diamond cubic Si (Fd-3m), Au on Si's site next to Sb on Si's site, net spin 2 μB at charge 0 and 1 μB at charge -1 / DD-r²SCAN (remark: the spin is unsure; such barriers missed their lab check, and real ones can be far lower) / Marcus capture barrier (electron capture at charge 0): 0.08 eV / Marcus capture barrier (hole capture at charge -1): 0.62 eV
wurtzite AlN(0001) sandwiched between short-circuited Zr(0001) electrodes, 8 cation planes thick, hcp Zr strained to fit the film, single domain / PBEsol with a finer k-mesh on r²SCAN+rVV10 geometries (remark: the same calculation in r2SCAN+rVV10 missed its lab check; an electrode reconstructed; an interface reacted; includes any change in the interface's bonding) / change in the electron barrier on polarization switching (pointing away from the electrode minus toward it): -0.43 eV